Calculated properties

- gas-phase ligand exchange NbCp(CO)4 + Al(CH3)3 → Nb(CH3)(CO)4 + Al(CH3)2Cp: ωB97M-V//ωB97X-D3(BJ) (remark: not checked against measurements; the saddle lies below the separated products; part of the path wasn't followed, so the barrier may be higher) enthalpy of activation at 298 K measured from the separated reactants along the singlet path 161.5 kJ mol⁻¹
- gas-phase reaction Hf(CH3O)(MeCp)2(CH3) + HOSiH2OSiH2OH → Hf(OSiH2OSiH2OH)(CH3O)(MeCp)(CH3) + MeCpH, path: direct proton transfer from the second OH; second reactant: a molecular model of a pair of neighbouring silanols; surface modeled: silica; MeCpH: 1-methylcyclopentadiene: PW6B95-D3(BJ)//ωB97X-D3(BJ) (remark: not checked against measurements; part of the path wasn't followed, so the barrier may be higher) singlet TS enthalpy at 298 K with respect to the isolated reactants (step 1 of 2) 30.4 kJ mol⁻¹